1. TiSi₂O₆ (space group C2), +1.6% biaxial strain in the (001) plane: rigid-ion Morse (force field) energy relative to the unstrained cell 1.527 meV/atom, mean in-plane stress, positive in tension 1.038 GPa
2. BaSrHf₂O₆ (space group P4/mmm), +1% uniaxial strain along [010]: SevenNet-0 (machine-learned potential) energy relative to the unstrained cell 1.057 meV/atom, uniaxial stress, positive in tension 2.336 GPa
3. SnSiO4 (space group Cmmm), -0.5% uniaxial strain along [001]: PET-OMat-S (machine-learned potential) energy relative to the unstrained cell 0.265 meV/atom, uniaxial stress, positive in tension -1.688 GPa
4. Mn₃SnC (space group Pm3̄m), -1% biaxial strain in the (001) plane: PET-OMat-S (machine-learned potential) energy relative to the unstrained cell 2.419 meV/atom, mean in-plane stress, positive in tension -3.391 GPa
5. tetradymite-type Sb₂SeTe₂ (space group R3̄m), +1.2% uniaxial strain along [0001]: DFT-LDA energy relative to the unstrained cell 0.485 meV/atom, uniaxial stress, positive in tension 0.451 GPa
6. thortveitite (Sc₂Si₂O₇) (space group C2/m), -2% biaxial strain in the (001) plane: rigid-ion Morse (force field) energy relative to the unstrained cell 7.257 meV/atom, mean in-plane stress, positive in tension -5.134 GPa
7. beta-SnS (space group Cmcm), -1% biaxial strain in the (100) plane: MACE-MPA-0+D3(BJ) (machine-learned potential) energy relative to the unstrained cell 0.741 meV/atom, mean in-plane stress, positive in tension -0.528 GPa
8. Ge3Si (space group P3m1), +1.2% uniaxial strain along [11-20]: PET-OMAD-S (machine-learned potential) energy relative to the unstrained cell 1.045 meV/atom, uniaxial stress, positive in tension 1.295 GPa
9. ZrMo₃Fe₃Ge₆ (space group Cmm2), +1.2% shear strain between [010] and [100]: PET-OMat-S (machine-learned potential) (remark: not the ground state) energy relative to the unstrained cell 0.572 meV/atom, shear stress 1.005 GPa
10. Sn₃Ge₃Si₆N₁₆ (space group P1), -2.25% biaxial strain in the (010) plane: PET-OMat-S+D3(BJ) (machine-learned potential) energy relative to the unstrained cell 13.42 meV/atom, mean in-plane stress, positive in tension -7.855 GPa
11. Cu2ZnO4 (space group I41/amd), +1% biaxial strain in the (110) plane: CHGNet 0.3.0 (machine-learned potential) energy relative to the unstrained cell 0.198 meV/atom, mean in-plane stress, positive in tension 0.205 GPa
12. LaLuAl₂O₆ (space group R32), -1.2% biaxial strain in the (0001) plane: PET-MAD-S 1.6 (machine-learned potential) energy relative to the unstrained cell 4.521 meV/atom, mean in-plane stress, positive in tension -5.894 GPa